compound & symmetry & system & functional & remark & result \\
\hline
AgLuOsY & #216 & - & PBEsol & - & bulk modulus K 117 GPa \\
HfSiTe & - & 2D slab, biaxial strain ε∥ = +0.5% & r2SCAN+rVV10 & doubtful & E_vac − EF 4.75 eV \\
Ge2Si4W3 & #12 & - & PBEsol & - & shortest nearest-neighbor distance 2.581 Å \\
Al2As3Ga3P2 & #44 & (1 0 0)-oriented surface, film 6.0 angstroms in thickness & PBEsol+D3(BJ) & - & VBM depth below vacuum 5.36 eV \\
GeSi13 & #160 & v_{Si}^{×} defect (site 10 of 13), 42 atoms per supercell & HSEsol & doubtful & calculated energy separation between the highest filled and lowest empty states 0.000 eV; net spin magnetic moment per cell 0.500 Bohr magnetons; largest atomic spin magnetic moment 0.109 Bohr magnetons \\
sulvanite-type Cu3NbS4 & - & v_{Nb}^{×} defect, 32-atom supercell, elemental reference states & PBEsol & - & E_f 5.84 eV \\
CdHg2S4Zn & #38 & - & PBEsol & doubtful: the gap is so narrow that the bands may be inverted & effective mass of electrons 0.05 m₀ \\
AlGaInP3 & #156 & (11-20)-oriented surface, film 7.9 angstroms in thickness & PBE & doubtful: it includes the strain energy of another functional's geometry & surface energy γ 0.68 J/m^2 \\
HfSb2SrTe2 & #99 & - & r²SCAN & - & unit-cell edge length a 4.252 Å; unit-cell edge length c 9.496 Å \\
CdCl2-type Cl2Ni & - & - & r²SCAN & - & magnetization M 0.67 μB/atom \\
C15 Zn2Zr & - & Ag_{Zn} defect, 1 out of 16 & r²SCAN & - & unit-cell edge length a 7.367 Å; doped-site bond distance d_avg, averaged over the 6 nearest neighbours 2.629 Å; relative variation of the volume per atom 1.007 % \\
AlN2Y & #160 & (11-20)-oriented surface, film 6.8 angstroms in thickness & PBE & - & calculated energy band gap 1.38 eV \\
IrNbTa2 & #225 & (1 1 0)-oriented surface, film 4.5 angstroms in thickness & PET-OMAD-S (machine-learned potential) & - & surface energy γ 2.35 J/m^2 \\
Al2Pd & #225 & (3 1 1)-oriented surface, film 5.3 angstroms in thickness & PBEsol & - & density of states within about 0.2 eV of the Fermi energy 0.629 states/eV per atom \\
Al2Ru & #139 & v_{Ru}^{×} defect, 27-site supercell, μ_Al at the Al-rich limit & MACE-MPA-0+D3(BJ) (machine-learned potential) & - & E_f 0.93 eV \\
C2NTa6 & #149 & - & PBE & - & average volume per atom 13.8 Å³ per atom \\